First-principles data

Crystal & Space group & Theory & DOS within ~0.2 eV of E$_{F}$ [states/eV per atom] \\
\hline
AuScLaSi$_{2}$ & I$\bar{4}$m2, no. 119 & HSE12s+SOC & 0.417 \\
AlZnMg & P$\bar{6}$2m, no. 189 & r2SCAN & 0.322 \\